PW91 run on PbTiCl3I3, sheet, -0.8% biaxial strain in its plane (remark: doubtful) finished: ionization potential = 6.05 eV
PBE+D3 run on TeI, atomically thin sheet, in-plane εxx = εyy = -0.75% finished: ionization potential = 5.03 eV
PBE run on GeSn3O4, sheet finished: ionization potential = 5.17 eV
r²SCAN run on Sn2NBr, sheet, +1.6% uniaxial strain in its plane, at right angles to a shortest lattice vector finished: ionization potential = 5.57 eV
LDA run on SnNBr, atomically thin sheet finished: ionization potential = 6.38 eV
HSEsol run on SnSe2, sheet, on the lattice of SnS2 finished: ionization potential = 6.16 eV
rev-vdW-DF2 run on Sn2Ge2SeTe3, sheet (remark: doubtful) finished: ionization potential = 4.08 eV
HSE06 run on In3SbTe6, atomically thin sheet (remark: doubtful) finished: ionization potential = 5.59 eV
PBEsol run on GeBi2Te4, atomically thin sheet, in-plane εxx = εyy = -0.8% (remark: doubtful) finished: ionization potential = 5.13 eV
RPBE run on WMoS4, atomically thin sheet, in-plane εxx = εyy = +0.75% finished: ionization potential = 5.55 eV
HSE06@PBE run on SrBiO2F, atomically thin sheet finished: ionization potential = 5.33 eV
HSE06@PBE run on InTe, atomically thin sheet, uniaxial strain of +1% in the sheet plane, transverse to the shortest primitive vector finished: ionization potential = 5.76 eV